Computed values

## tetragonal Ru2Al3 in I4/mmm, randomly distributed O interstitials, defect-to-lattice-site ratio 6.0:100
GGA-PBEsol results
remark: a cell changed shape, which a film might not allow
minimum O–O nearest-neighbor distance: 2.47 Å
smallest separation between any oxygen atom and its nearest ruthenium neighbour: 2.02 Å
smallest separation between any oxygen atom and its nearest aluminum neighbour: 1.73 Å
minimum Ru–Ru nearest-neighbor distance: 2.34 Å
smallest separation between any ruthenium atom and its nearest aluminum neighbour: 2.38 Å
minimum Al–Al nearest-neighbor distance: 2.52 Å

## amorphous InGaZnO4 cooled from the melt at 3 K/ps, Zn atom (bonded to 4 O; 2.77 Å from the defect) at an O vacancy (charge +2; the missing O was bonded to 1 In and 2 Ga; nearest metals Ga at 2.4 Å, Zn at 2.7 Å, Ga at 2.7 Å, In at 2.8 Å and Zn at 2.8 Å)
LAK on r2SCAN geometries results
remark: such values missed their lab check; a learned potential made the glass
⁶⁷Zn quadrupole coupling C_Q (eQV_zz/h): 24.8 MHz